DFT results

crystal	case	functional	remark	result
InGaZnO4 (amorphous, low density, 5.53 g/cm³)	O atom (bonded to 3 In and 1 Ga; 3.99 Å from the defect) at interstitial H (charge +1; as a hydroxyl; nearest metals Ga at 2.3 Å, Ga at 2.3 Å, Zn at 2.5 Å, In at 2.9 Å and In at 3.0 Å)	HSE06 on r2SCAN geometries	such values missed their lab check; a learned potential made the glass; includes a lasting rearrangement of the glass	¹⁷O quadrupolar coupling constant C_Q -2.25 MHz
amorphous 2:1:1 indium-gallium-zinc oxide	O atom (bonded to 2 In and 1 Ga; 3.93 Å from the defect) at interstitial H (charge -1; as a hydroxyl; nearest metals In at 2.7 Å, In at 2.8 Å, In at 2.9 Å, Ga at 2.9 Å and Ga at 2.9 Å)	r2SCAN	such values missed their lab check; a learned potential made the glass; metals trap two of the electrons, and in HSE06 such forms are almost never as stable as charge +1; includes a lasting rearrangement of the glass	¹⁷O quadrupolar coupling constant C_Q 3.52 MHz; EFG tensor asymmetry 0.70
amorphous 4:1:1 indium-gallium-zinc oxide	O atom (bonded to 3 In and 1 Zn at 2.05 to 2.25 Å), defect-free quenched configuration #1	r2SCAN with semicore states	such values missed their lab check; a learned potential made the glass	¹⁷O quadrupolar coupling constant C_Q 0.99 MHz
amorphous 3:1:1 indium-gallium-zinc oxide	O atom (bonded to 3 In and 1 Zn at 2.03 to 2.32 Å), defect-free quenched configuration #1	HSE06 on r2SCAN geometries	such values missed their lab check; a learned potential made the glass	¹⁷O quadrupolar coupling constant C_Q -2.46 MHz